Calculations on vanadium(III) nitride (P4/nmm, No. 129) (4 GPa) with GGA-PBE yield a density of states at the Fermi energy of 0.776 states/eV per atom and an avg. Fermi velocity v_F of 4.483 10⁵ m/s.
With r²SCAN, we obtain for NiAs-type SnPt (P63/mmc, No. 194) ([11-20] axis strained by +2%, remaining dimensions unchanged) a density of states at the Fermi energy of 0.369 states/eV per atom and an avg. Fermi velocity v_F of 9.944 10⁵ m/s.